{"compound": "Sc2RbCl7", "space_group": "Cmmm, orthorhombic", "method": "GW (G0W0 from HSE06)", "theoretical minimum direct band gap [eV]": 5.480}
{"compound": "AlIn4PAs4", "space_group": "Imm2, orthorhombic", "method": "r2SCAN+rVV10", "theoretical minimum direct band gap [eV]": 0.642}
{"compound": "BeCd2O3", "space_group": "Imm2", "method": "HSE06", "theoretical minimum direct band gap [eV]": 1.949}
{"compound": "SnAg2Cl6", "space_group": "R-3, rhombohedral", "method": "DSH", "theoretical minimum direct band gap [eV]": 5.058}